Simulation summary

1. Al2InGa2P3As2 (Cm), (010) surface, 8.0 Å film: PBE+D3(BJ) conduction band minimum below the vacuum level 3.92 eV
2. As2S3 (P2_1/c), two-dimensional (2D) nanosheet, 2 layers: PBE+D3 conduction band minimum below the vacuum level 3.73 eV
3. In2AlPAs2(0 1 0) surface (Cm), 8.4 Å film: DFT-PBE conduction band minimum below the vacuum level 3.93 eV
4. Zn3SeTe2(11-20) surface (P3m1), 8.5 Å film: HSE06@PBE conduction band minimum below the vacuum level 3.31 eV